α-cristobalite SiO2(101) with 4.9 single silanols per nm², band of the Si-O stretch of O bonded to Ru and Si (mixed with the motion of the slab's own bonds; one mode per cell) at the reacting site after the step O-H* + RuCp2 → O-Ru(C5H5)* + CpH, 1.6 nm² cell | r2SCAN+rVV10 (remark: the product may have lower forms) | average length of the stretching bonds: 1.592 Å | axial component of the bond's Cartesian interatomic force constant: 31.0 eV/Å² | relative weight of the specified vibration in the band: 70 %
Si(001)-(2×1):H surface (termination intact outside the sites involved), band of the antisymmetric N-H stretch of NH2 bonded to Ge (one mode per cell) at the reacting site after the step NH3(g) → NH2* + H* (at the two atoms of one dimer (bare Ge and bare Ge)), simulation cell of 2.4 nm² | DFT-PBEsol (remark: the product may have lower forms) | average length of the stretching bonds: 1.024 Å